DFT results

Q: What does r2SCAN+rVV10 give for the (100) surface of ZrMo4 [I4/m] (14.3 Å film)?
A: The density of states within about 0.2 eV of the Fermi level is 0.752 states/eV per atom.

Q: What does rev-vdW-DF2 give for Ba2TaS2Se2 [I4/mmm, no. 139]?
A: The density of states within about 0.2 eV of the Fermi level is 0.488 states/eV per atom.

Q: What does DFT (LDA) give for Ag6Al (0001) [R-3, no. 148] (4.7 Å film) (remark: doubtful)?
A: The density of states within about 0.2 eV of the Fermi level is 0.299 states/eV per atom.

Task: estimate the hybrid DFT (HSE06) result for a two-dimensional (2D) nanosheet of Na2TcI6 [R-3, no. 148] (3 layers).
Answer: density of states within about 0.2 eV of the Fermi level 0.781 states/eV per atom

Task: estimate the DFT (r2SCAN) result for a two-dimensional (2D) nanosheet of WReS4 [Cm, no. 8] (2 layers).
Answer: density of states within about 0.2 eV of the Fermi level 0.467 states/eV per atom

Q: What does DFT (LDA) give for LaRhSb2 [P4/nmm, no. 129]?
A: The density of states within about 0.2 eV of the Fermi level is 0.781 states/eV per atom.

Q: What does DFT-PBEsol give for IrBiO4 (001) [P21/c, no. 14] (11.0 Å film)?
A: The density of states within about 0.2 eV of the Fermi level is 0.586 states/eV per atom.

Task: estimate the DFT (r2SCAN) result for the (010) surface of Sc6GeS5 [C2/m] (11.0 Å film).
Answer: density of states within about 0.2 eV of the Fermi level 0.518 states/eV per atom

Task: estimate the SOGGA result for MgZr4Rh5 (101) [P4/mmm, no. 123] (12.7 Å film).
Answer: density of states within about 0.2 eV of the Fermi level 0.794 states/eV per atom

Q: What does hybrid DFT (HSE06) give for SnZn2Sb2 (100) [I4cm, no. 108] (4.2 Å film) (remark: doubtful)?
A: The density of states within about 0.2 eV of the Fermi level is 0.350 states/eV per atom.

Task: estimate the HSE12s result for ZrNbCAs (11-20) [P-3m1, no. 164] (6.7 Å film).
Answer: density of states within about 0.2 eV of the Fermi level 0.333 states/eV per atom

Q: What does DFT (r2SCAN) give for MnPtGe [P-6m2, no. 187]?
A: The density of states within about 0.2 eV of the Fermi level is 0.358 states/eV per atom, the mean Fermi velocity is 6.299 10⁵ m/s, the spin polarisation near the Fermi level is -28.58 % and the largest spin moment on one atom is 3.995 μB.

Q: What does hybrid DFT (HSE06) give for HfCo2P2 (11-20) [P-3m1, no. 164] (12.7 Å film)?
A: The density of states within about 0.2 eV of the Fermi level is 0.510 states/eV per atom.

Task: estimate the hybrid DFT (HSE06) result for Rh2Pt3 (001) [I4/mmm, no. 139] (9.7 Å film).
Answer: density of states within about 0.2 eV of the Fermi level 1.208 states/eV per atom

Q: What does hybrid DFT (HSE06) give for Y2SnC (11-20) [P63/mmc, no. 194] (5.4 Å film) (remark: doubtful)?
A: The density of states within about 0.2 eV of the Fermi level is 0.218 states/eV per atom.

Q: What does DFT-PBEsol give for La3RhAl3Sn2 [P-62m]?
A: The density of states within about 0.2 eV of the Fermi level is 0.390 states/eV per atom, the shear modulus (Hill average) is 45.53 GPa, the Young's modulus (Hill average) is 113.6 GPa, the elastic constant C11 is 111.9 GPa, the elastic constant C12 is 44.13 GPa and the elastic constant C13 is 57.22 GPa.